Computed values

TaTiSi$_4$ (P2/c), 2/2 SL / r²SCAN / incompressibility 170 GPa
ZrTiAl$_6$ (P4/nmm), 2/2 SL / PET-OMat-S (machine-learned potential) / incompressibility 102 GPa
In$_2$AlPBi$_2$ (I-4m2) / PET-OMAD-S (machine-learned potential) / incompressibility 44 GPa
Pt$_2$Ag (P-3m1) / GGA-PBEsol / incompressibility 225 GPa